Simulation summary

We ran r2SCAN+rVV10 on C14H14BrNO4 (P2_1) and found that its nearest neighbours (C–H) is 1.08 Å, its nearest neighbours (C–O) is 1.22 Å, its nearest neighbours (O–N) is 1.22 Å, its nearest neighbours (C–C) is 1.38 Å and its nearest neighbours (C–Br) is 1.90 Å. When Nb4SiC2 (Cmcm) is calculated with DFT-r2SCAN, the states at the Fermi level is 0.36 per eV per atom. When Sc2ON (C2/c) is calculated with DFT-r2SCAN, the elastic constant (C11) is 394 GPa, the elastic constant (C12) is 115 GPa, the elastic constant (C13) is 95.2 GPa, the elastic constant (C22) is 400 GPa, the elastic constant (C23) is 94.2 GPa and the elastic constant (C33) is 401 GPa. When V2Ga5 (P4/mbm) is calculated with DFT-r2SCAN, the interband ε2 (3 eV) is 20 and the interband ε2 (5 eV) is 14. When Ag6Cu6Sb4SeS12 (I-43m) is calculated with DFT-r2SCAN, the log moment slope with log volume is 0.28 and the hydrostatic bulk modulus is 59.2 GPa. We ran DFT-r2SCAN on the Mössbauer signal from 193Ir nuclei in intermetallic La3IrPt2Ga3 (P-62m) and found that its isomer shift against Ir metal (Ir) is 0.62 mm/s. We ran DFT-r2SCAN on Ba2MgIn4Sn3 (P-4m2) and found that its colour CIELAB (L*) is 81, its colour CIELAB (a*) is 2, its colour CIELAB (b*) is -2 and its colour CIELAB (C*) is 2. When K2ReBrCl6 (P1) is calculated with r2SCAN+rVV10, the electron density of states mass is 3.5 m_e, the effective density of conduction states at 300 K is 1.7e+20 per cm³, the distance to the next conduction band of its spin is 0.98 eV, the hole mass is 47 m_e, the hole density of states mass is 16 m_e and the effective density of valence states at 300 K is 1.6e+21 per cm³.